| Compound | System | Method | Remark | Segregation energy from its most stable site in bulk Cu (negative if bound) [eV] |
|---|---|---|---|---|
| migration of Pd along a Σ3 [1-10](111) symmetric tilt grain boundary in fcc-Cu | - | PBEsol | the same calculation in r2SCAN missed its lab check | 0.01 |
| B diffusion along the coincidence interface of Cu(111) with Si-terminated 3C-SiC(111) | matched at 13:9 surface cells, rotated by 13.9°, SiC strained by -1.4% and -1.4% | r2SCAN | this method missed its lab check; an idealized interface | -0.99 |